Crystal & Symmetry & Method & Remark & Result \\
\hline
Cu3Ga & Imm2 & r²SCAN & - & average Bader volume per Cu atom 12.0 Å3; average Bader volume per Ga atom 12.9 Å3 \\
BiPaMoO$_6$ & P$\bar{3}$1c & r²SCAN & - & magnetization M 0.00 μ_B/atom \\
BaNi2Si & Pmmn & r²SCAN & - & real part of the dielectric function at 633 nm -1.3; imaginary permittivity ε″ at 633 nm 16 \\
Mn$_2$(CO$_3$)$_3$ & P$\bar{1}$ & r2SCAN+U & - & Pugh's ductility index (B/G) 2.47; speed of sound (longitudinal) 4.65 km/s; speed of sound (transverse waves) 2.38 km/s; mean sound velocity v$_m$ 2.67 km/s; Debye characteristic temperature 331 K; κ$_{min}$ 0.91 W/m·K \\
PuAl2 & Fd-3m & r²SCAN & metallic, and in good metals electrons carry most of the heat & Pugh's ductility index (B/G) 1.44; speed of sound (longitudinal) 4.26 km/s; speed of sound (transverse waves) 2.56 km/s; mean sound velocity v$_m$ 2.83 km/s; Debye characteristic temperature 311 K; κ$_{min}$ 0.71 W/m·K \\
C$_{16}$H$_{15}$NO & P1 & r2SCAN+rVV10 & - & rate of change of the band gap with pressure -226 meV/GPa; calculated slope of E$_g$ versus the natural logarithm of volume 2.34 eV; calculated slope of the minimum direct gap vs. ln(V/V$_0$) 1.82 eV; bulk modulus (K) 10.3 GPa \\
Tl$_3$YI$_6$ & C2 & r2SCAN+rVV10 & - & m$_h$* along b 0.49 m_0; m$_h$* (4° from a*) 0.60 m_0; m$_h$* (4° from c) 1.4 m_0 \\
La$_4$IrIn$_2$ & C2/m & r²SCAN & - & interband ε$_2$ at 3 eV 9.3; interband ε$_2$ at 5 eV 9.9 \\